ZrIrGe [P-6m2, #187]; DFT-HSE06 (remark: without LO-TO splitting); highest-frequency Γ mode without LO–TO splitting 243 cm^-1
Ge<sub>2</sub>BiGaTe<sub>5</sub> [Cm, #8]; DFT-r2SCAN; lowest zone-center optical phonon frequency (negative if imaginary) -98.27 cm^-1
Li3TaSe4 [P-43m]; DFT-PBEsol; directionally averaged hole effective mass (harmonic mean) 1.569 m_e; Hill-averaged shear modulus G<sub>H</sub> 5.27 GPa; Young's modulus (Voigt–Reuss–Hill average) 13.44 GPa; elastic stiffness c11 27.09 GPa; elastic stiffness c12 1.39 GPa
La<sub>2</sub>Co<sub>2</sub>PbSi [P4mm, #99]; r2SCAN+rVV10; magnetic moment per atom 0.50 μB/atom
Pt<sub>3</sub>CuAl<sub>2</sub> [P3m1, #156]; PET-OMat-S (machine-learned potential); lowest zone-center optical phonon frequency (negative if imaginary) 19.97 cm^-1
SnGeC4 [P3m1]; PET-OMAD-S (machine-learned potential); lowest zone-center optical phonon frequency (negative if imaginary) 30.41 cm^-1
Pb2CdS3 [Immm]; DFT-r2SCAN; mean atomic volume 24.5 Å^3/atom
In<sub>2</sub>Ga<sub>2</sub>Al<sub>2</sub>SbAs<sub>5</sub> [P1, #1]; DFT-r2SCAN; mean atomic volume 25.5 Å^3/atom
ZnIn<sub>2</sub>S<sub>2</sub>Se<sub>2</sub> [P1, #1], at 8 GPa; DFT-HSE06; theoretical band-gap energy 2.26 eV
Cu<sub>2</sub>InSb<sub>2</sub> [P-3m1, #164]; DFT-r2SCAN; mean atomic volume 22.2 Å^3/atom
Hg<sub>2</sub>Zn<sub>4</sub>S<sub>3</sub>Se<sub>3</sub> [P3m1, #156], +2% strain along the [0001] axis, no transverse cell relaxation; Stillinger-Weber (force field); E<sub>strain</sub> 3.262 meV/atom; σ<sub>uniaxial</sub> (tensile > 0) 2.232 GPa
B2 zirconium cobalt; HSEsol (remark: not the ground state; without LO-TO splitting); highest-frequency Γ mode without LO–TO splitting 200 cm^-1
LaLuS2 [P4/mmm]; r2SCAN+rVV10; DOS near E<sub>F</sub> (about ±0.2 eV) 0.506 states/eV per atom; average Fermi velocity 7.215 10⁵ m/s
CaSn2O5 [Cmcm]; DFT-r2SCAN; lowest zone-center optical phonon frequency (negative if imaginary) 76.70 cm^-1
Hf2Ta2C3N [Pmmm]; DFT-r2SCAN; cell parameter a 3.221 angstrom; b-axis lattice constant 4.481 angstrom; lattice parameter c 6.440 angstrom; D<sub>calc</sub> 13.74 g cm⁻³; mean nearest-neighbour (NN) spacing 2.226 angstrom
Ru<sub>4</sub>Al<sub>3</sub>Sn [Pmmm, #47]; DFT-PBEsol; lowest zone-center optical phonon frequency (negative if imaginary) 93.63 cm^-1; electron-phonon coupling strength λ 0.339; 300 K electron mean free path 8.227 nm